revPBE predicts that Hf2Si4CGe5 (space group No. 156) has a density of states within about 0.4 eV of the Fermi level of 0.555 states/eV per atom.